Calculated properties

compound, symmetry, case, functional, remark, mean electron mass [electron masses]
RhBr₃ (rhodium tribromide), C2/m, "two-dimensional crystal, 2 layers", rVV10, doubtful, 2.86